Calculated properties

Task: estimate the DFT (r2SCAN) result for Re replacing Hf at the I2 fault, (0001) plane, in hexagonal Hf (hafnium) (P63/mmc).
Answer: nearest-neighbour distance of Re at the site closest to the fault plane 3.006 Å, nearest-neighbor distance of Re far from the fault 2.752 Å and relaxation volume far from the fault -8.0 Å3